DFT results

Fe6Ge5 [C2/m], (201) surface
functional: r²SCAN
E_surf: 1.28 J/m2

Mn2Co3Si(21-30) slab [P6_3/mmc]
functional: r²SCAN
E_surf: 2.22 J/m2

CaAg2O4(211) slab [I4_1/a]
functional: r²SCAN
remark: may be polar
E_surf: 1.21 J/m2

ordered Hg0.4Cd0.4Zn0.2Te(001) slab [I-4m2]
functional: r2SCAN+rVV10
E_surf: 0.23 J/m2

Na2AuBi(530) slab [Cmcm]
functional: r²SCAN
E_surf: 0.40 J/m2

CdCr2SeS3 [Imm2], (110) surface
functional: r²SCAN
remark: may be polar
E_surf: 0.79 J/m2

Zr2CoGe2(311) slab [C2/m]
functional: r²SCAN
remark: perhaps lowered by a distortion
E_surf: 1.88 J/m2

Pr4FeSn8 [Pmm2], (001) surface
functional: r²SCAN
E_surf: 0.93 J/m2

calcium zinc oxysulfide(11-20) slab [P6_3mc]
functional: r²SCAN
E_surf: 0.83 J/m2

Ti3Mo2Si3 [Amm2], (231) surface
functional: r²SCAN
E_surf: 2.09 J/m2

CaMn3Ti4O12(100) slab [Im-3]
functional: r²SCAN
E_surf: 2.43 J/m2

Th3Bi2N2 [C2/m], (40-1) surface
functional: r²SCAN
E_surf: 0.70 J/m2

ScIrO4(11-1) slab [P2/c]
functional: r²SCAN
E_surf: 1.15 J/m2

HfCuSi(013) slab [Pnma]
functional: r²SCAN
E_surf: 2.07 J/m2

TiVP(210) slab [Pnma]
functional: r2SCAN+rVV10
E_surf: 2.42 J/m2

Zr3Ir(211) slab [I-42m]
functional: r²SCAN
E_surf: 1.86 J/m2